Formula; Symmetry; System; Functional; Remark; Result
trigonal Cu2InLaO4; P-3m1, no. 164; (11-20) slab, film thickness 7.2 Å; DFT (PBEsol); -; computed minimum vertical band gap 0.776 eV
trigonal Mg2S3TeZn2; P3m1, no. 156; neutral missing magnesium atom (v_Mg) (next to 1 S and 3 Te), supercell of 32 atoms; PBE0; -; computed energy separation between the highest filled and lowest empty states 0.000 eV
orthorhombic Rh2Sn2Sr; Cmme, no. 67; bismuth dopant on a tin site (Bi_Sn) (5-fold site), site fraction 1/12; hybrid DFT (HSE06); -; substitution energy E_sub 0.62 eV
hexagonal C2GeV4Zn; P-6m2, no. 187; (11-20) slab, film thickness 4.4 Å; hybrid DFT (HSE06); -; workfunction 4.07 eV
monoclinic FeGaPt3; C2/c, no. 15; -; DFT (PBEsol); -; net magnetization 0.71 Bohr magnetons per atom
AgCuZn2; I-4m2; -; hybrid DFT (HSE06); -; electronic DOS in a window of about ±0.4 eV centered on the Fermi energy 0.176 states/eV per atom
rhombohedral Ga6InP7; R3m, no. 160; neutral missing gallium atom (v_Ga) (site 6 of 6), vs. pure elements, 42 atoms/cell; BLYP+D3(BJ); doubtful: it includes the strain energy of another functional's geometry; defect formation energy 4.34 eV
PtPd5; P-6m2; Ag substituting for Pd (site 2 of 3), 1 in 45; r2SCAN+rVV10; -; electronic DOS in a window of about ±0.4 eV centered on the Fermi energy 1.741 states/eV per atom